formula, symmetry, case, theory, result
La₂OSe₂, P2₁/c, +0.8% isotropic strain within the (001) plane, GGA-PBEsol, longest distance from La to its first shell of neighbours 2.446 Å; strain normal to the (001) plane -0.651 %
LAO, Imma, -, GGA-PBEsol, longest distance from La to its first shell of neighbours 2.911 Å
lanthanum gallate, Imma, +0.75% isotropic strain within the (010) plane, GGA-PBEsol, longest distance from La to its first shell of neighbours 2.500 Å; strain normal to the (010) plane -0.685 %
La₄Mn₃FeSi₄, Pmm2, +1.5% isotropic strain within the (001) plane, GGA-PBEsol, longest distance from La to its first shell of neighbours 3.318 Å; strain normal to the (001) plane -2.433 %
LaLuF₆, P2/m, +1.6% [010] uniaxial strain, GGA-PBE, longest distance from La to its first shell of neighbours 2.468 Å; mean transverse strain -0.322 %
NaLaZr2O6, Imm2, +1.2% biaxial strain in the (001) plane, GGA-PBEsol, longest distance from La to its first shell of neighbours 2.449 Å; strain normal to the (001) plane -0.902 %
LaMnSi₂, Cmcm, -3% isotropic strain within the (100) plane, GGA-PBEsol, longest distance from La to its first shell of neighbours 3.319 Å; strain normal to the (100) plane 2.712 %
RbLaCuO₃, Imm2, -, GGA-PBEsol, longest distance from La to its first shell of neighbours 2.733 Å